DFT results

Formula, Space group, System, Theory, Remark, Result
Mg2Sn2As3, "R3m, No. 160", "(11-20) facet, 6.1 Å film", r²SCAN, -, electronic DOS in a window of about ±0.2 eV centered on the Fermi energy 0.245 states/eV per atom
boron phosphide (BP), -, "(110)-oriented film, about 10 Å thick, with Sb for the outermost P", GGA-PBEsol, -, electronic DOS in a window of about ±0.2 eV centered on the Fermi energy 0.183 states/eV per atom
nickel monosilicide (NiSi), "Pmmn, No. 59", -, GGA-PBE, -, electronic DOS in a window of about ±0.2 eV centered on the Fermi energy 0.288 states/eV per atom; avg. Fermi velocity vF 5.749 10⁵ m/s
TiGeSi, "F222, No. 22", "(110) facet, 4.2 Å film", r²SCAN, -, electronic DOS in a window of about ±0.2 eV centered on the Fermi energy 0.418 states/eV per atom
HfSnSe4, "P2/m, No. 10", -, PBE+D3(BJ), -, electronic DOS in a window of about ±0.2 eV centered on the Fermi energy 0.225 states/eV per atom
CoCuAs4, "P-1, No. 2", -, PW91, -, electronic DOS in a window of about ±0.2 eV centered on the Fermi energy 0.280 states/eV per atom
bcc radium, -, "(110) facet, 10.7 Å film", GGA-PBEsol, -, electronic DOS in a window of about ±0.2 eV centered on the Fermi energy 0.975 states/eV per atom
GaInSb2, P3m1, "(11-20) surface, 8.8 Å film", AM05, doubtful, electronic DOS in a window of about ±0.2 eV centered on the Fermi energy 0.507 states/eV per atom
tetrapalladium sulfide (Pd4S), "P-421c, No. 114", "(100) facet, 5.1 Å film", GGA-PBEsol, -, electronic DOS in a window of about ±0.2 eV centered on the Fermi energy 1.025 states/eV per atom
HfSn2, "P6222, No. 180", -, GGA-PBE, -, electronic DOS in a window of about ±0.2 eV centered on the Fermi energy 0.413 states/eV per atom
dizirconium silicide (Zr2Si), "I4/mcm, No. 140", -, RPBE, -, electronic DOS in a window of about ±0.2 eV centered on the Fermi energy 0.498 states/eV per atom
ZrWC2, P-6m2, "(11-20) surface, 4.6 Å film", GGA-PBEsol, -, electronic DOS in a window of about ±0.2 eV centered on the Fermi energy 0.719 states/eV per atom
antifluorite diberyllium boride, -, "(111) facet, 13.2 Å film", GGA-PBEsol, -, electronic DOS in a window of about ±0.2 eV centered on the Fermi energy 0.373 states/eV per atom
NaBi, P4/mmm, "(110) surface, 9.7 Å film", GGA-PBE, -, electronic DOS in a window of about ±0.2 eV centered on the Fermi energy 0.436 states/eV per atom
potassium metal (K), "Im-3m, No. 229", "(111) facet, 7.6 Å film", r²SCAN, "doubtful: the k-mesh, or the interpolation on it, may be too coarse", electronic DOS in a window of about ±0.2 eV centered on the Fermi energy 0.843 states/eV per atom
RuNi3, "Pmmn, No. 59", "(100) facet, 4.1 Å film", optB88-vdW, -, electronic DOS in a window of about ±0.2 eV centered on the Fermi energy 1.790 states/eV per atom
CuAl2-type chromium diantimonide, "I4/mcm, No. 140", "(101) facet, 4.3 Å film", DFT-LDA, doubtful, electronic DOS in a window of about ±0.2 eV centered on the Fermi energy 0.699 states/eV per atom; spin polarisation in the vicinity of the Fermi level 33.93 %
NiAs-type nickel antimonide, -, -, GGA-PBE, -, electronic DOS in a window of about ±0.2 eV centered on the Fermi energy 0.541 states/eV per atom; avg. Fermi velocity vF 5.986 10⁵ m/s
vanadium dioxide(R), -, "(001) facet, 5.7 Å film", GGA-PBE, -, electronic DOS in a window of about ±0.2 eV centered on the Fermi energy 0.484 states/eV per atom; spin polarisation in the vicinity of the Fermi level 99.96 %; largest atomic spin magnetic moment 0.841 Bohr magnetons
TiTaNbC3, "Imm2, No. 44", "(010) facet, 6.6 Å film", r²SCAN, -, electronic DOS in a window of about ±0.2 eV centered on the Fermi energy 0.220 states/eV per atom
VSnS4, "P2/m, No. 10", "isolated sheet, 2 layers", PBE+D3(BJ), -, electronic DOS in a window of about ±0.2 eV centered on the Fermi energy 0.372 states/eV per atom; spin polarisation in the vicinity of the Fermi level 69.20 %; largest atomic spin magnetic moment 0.816 Bohr magnetons
TaSTe, "R3m, No. 160", "isolated sheet, 1 layer", optB86b-vdW, -, electronic DOS in a window of about ±0.2 eV centered on the Fermi energy 1.006 states/eV per atom
CoPt2Ni, "Pmmm, No. 47", -, GGA-PBE, -, electronic DOS in a window of about ±0.2 eV centered on the Fermi energy 1.154 states/eV per atom; avg. Fermi velocity vF 3.156 10⁵ m/s; spin polarisation in the vicinity of the Fermi level -59.39 %; largest atomic spin magnetic moment 2.056 Bohr magnetons; polycrystalline shear modulus in the Voigt-Reuss-Hill approximation 103.7 GPa; VRH Young's modulus 268.9 GPa
NiAs, -, "(11-20) film, about 7 Å thick", revPBE, -, electronic DOS in a window of about ±0.2 eV centered on the Fermi energy 0.629 states/eV per atom